Calculated properties

At the r²SCAN+rVV10 level, the reaction Y-O + H2 → Y-H + H-O of one molecule with one Y-O bond in amorphous phase of Y2O3 (d(Y–O) = 2.28 Å, bond selected for a low-lying product, attacked Y 6-fold coordinated by O, leaving O 4-fold coordinated by Y, angles 89°, 100°, 134° to the bond) (remark: a learned potential made the glass; other bonds change too; the attacked bond doesn't fully break) shows a zero-point correction to the transition-state energy (relative to the free gas and the empty glass) of 0.11 eV and a zero-point correction to the reaction energy (from the free gas and the empty glass) of 0.22 eV.
According to r²SCAN+rVV10, the reaction Ta-O + HBr → Ta-Br + H-O of one molecule with one Ta-O bond in amorphous phase of Ta2O5 (attack on the Ta of one TaO5 unit, at a 1.9 Å bond selected for a low-lying TS and product, leaving O shared by 2 Ta at an angle of 147°) (remark: a learned potential made the glass; the attacked bond doesn't fully break) has a zero-point correction to the transition-state energy (relative to the free gas and the empty glass) of 0.02 eV.
At the r²SCAN+rVV10 level, the reaction Ti-O + NH3 → Ti-NH2 + H-O of one molecule with one Ti-O bond in amorphous phase of TiSi2O6 (for one 1.82 Å Ti–O bond chosen for its low-energy transition state, attacked Ti coordinated by 4 O, leaving O by 2 Ti, Ti–O–Ti angle 131°) (remark: a learned potential made the glass; other bonds change too; a higher saddle may lie on the way) shows a zero-point correction to the transition-state energy (relative to the free gas and the empty glass) of -0.04 eV.
According to r²SCAN+rVV10, the reaction Ge-S + HCl → Ge-Cl + H-S of one molecule with one Ge-S bond in amorphous GeS2 (at one 2.35 Å bond picked for a low transition state, with the attacked Ge bonded to 2 S, and the leaving S to 2 Ge at an angle of 83° to the bond) (remark: a learned potential made the glass; the attacked bond doesn't fully break) has a zero-point correction to the transition-state energy (relative to the free gas and the empty glass) of 0.01 eV and a zero-point correction to the reaction energy (from the free gas and the empty glass) of 0.06 eV.
At the r²SCAN+rVV10 level, the reaction As-As + HF → As-F + H-As of one molecule with one As-As bond in amorphous phase of As2Se3 (one selected 2.57 Å bond with a low TS, the attacked As bonded to 2 Se and 1 As, the leaving As bonded to 2 Se and 1 As at 93° and 104° to the bond) (remark: a learned potential made the glass; other bonds change too; the highest of 2 saddles; rough, as the saddle's unstable mode wasn't resolved) shows a zero-point correction to the transition-state energy (relative to the free gas and the empty glass) of 0.03 eV.
According to r²SCAN+rVV10, the reaction Si-O + HCl → Si-Cl + H-O of one molecule with one Si-O bond in Si28B6P4O75 model of BPSG with three B and two P for every 14 Si (for one representative 1.61 Å Si–O bond, attacked Si coordinated by 4 O, leaving O by 2 Si, Si–O–Si angle 147°) (remark: the glass is a bond-switching model; the highest of 2 saddles; rough, as the saddle's unstable mode wasn't resolved) has a zero-point correction to the transition-state energy (relative to the free gas and the empty glass) of 0.13 eV.
According to r²SCAN+rVV10, the reaction Se-Se + HCl → Se-Cl + H-Se of one molecule with one Se-Se bond in amorphous GeSe2 (at one 2.4 Å bond picked for a low transition state, with the attacked Se bonded to 1 Ge and 1 Se, and the leaving Se to 1 Ge and 1 Se at an angle of 94° to the bond) (remark: a learned potential made the glass; the highest of 2 saddles; rough, as the saddle's unstable mode wasn't resolved) has a zero-point correction to the transition-state energy (relative to the free gas and the empty glass) of 0.03 eV.
At the r²SCAN+rVV10 level, the reaction P(SiH3)3(g) + Cl* → P(SiH3)2* + SiH3Cl(g) (exchange with a surface group; the two bonds swap partners) at a surface Ge atom on Cl-covered Ge(001)-2×1 (surface cell area 2.56 nm²) shows a zero-point correction to the transition-state energy (relative to the separated reactants) of 0.08 eV and a zero-point correction to the reaction energy (from the separated reactants to the separated products) of 0.04 eV.
According to r²SCAN+rVV10, the reaction Sn-O + NH3 → Sn-NH2 + H-O of one molecule with one Sn-O bond in amorphous phase of SnO2 (breaking one 2.01 Å bond, chosen for its low saddle-point energy, between an attacked Sn with 6 O ligands and a leaving O linking 3 Sn at 132° and 138° to the bond) (remark: a learned potential made the glass; other bonds change too; the attacked bond doesn't fully break) has a zero-point correction to the transition-state energy (relative to the free gas and the empty glass) of 0.04 eV and a zero-point correction to the reaction energy (from the free gas and the empty glass) of 0.15 eV.
At the r²SCAN+rVV10 level, the reaction Si-O + H2S → Si-SH + H-O of one molecule with one Si-O bond in fluorosilicate glass (SiOF) with 7% F (modelled as Si36F8O68) (at one 1.61 Å bond picked as typical, with the attacked Si bonded to 4 O, and the leaving O to 2 Si at an angle of 168° to the bond) (remark: the glass is a bond-switching model; rough, as the saddle's unstable mode wasn't resolved) shows a zero-point correction to the transition-state energy (relative to the free gas and the empty glass) of 0.11 eV.
According to r²SCAN+rVV10, the reaction O-W(NtBu)2(NMe2)* + NH3 → O-W(NtBu)(NH2)(NHtBu)(NMe2)* (addition across a double bond; following O-H* + W(NtBu)2(NMe2)2 → O-W(NtBu)2(NMe2)* + HNMe2; the grafted W is bonded to one O of the surface) on OH-terminated α-cristobalite SiO2(101) with 4.9 OH nm⁻² as single silanols (1.63 nm² surface cell) has a zero-point correction to the transition-state energy (relative to the separated reactants) of -0.03 eV and a zero-point correction to the reaction energy (from the separated reactants to the product) of 0.13 eV.
According to r²SCAN+rVV10, the reaction Si-O + HBr → Si-Br + H-O of one molecule with one Si-O bond in amorphous phase of MgSiO3 (one reaction site chosen for a low transition state: 1.64 Å bond, attacked Si 4-fold coordinated by O, leaving O linked to 2 Si and 1 Mg, making angles of 124° and 130° with the bond) (remark: a learned potential made the glass; other bonds change too; rough, as the saddle's unstable mode wasn't resolved) has a zero-point correction to the transition-state energy (relative to the free gas and the empty glass) of 0.12 eV.
At the r²SCAN+rVV10 level, the reaction Si-O + HBr → Si-Br + H-O of one molecule with one Si-O bond in a-SiOₓ (x = 1.75, Si40O70 model) (scissile bond of 1.64 Å chosen to give a low-energy product, attacked Si center 4-fold coordinated by O, departing O 2-fold by Si with a bond angle of 128°) (remark: the glass is a bond-switching model; other bonds change too; a higher saddle may lie on the way) shows a zero-point correction to the transition-state energy (relative to the free gas and the empty glass) of 0.06 eV.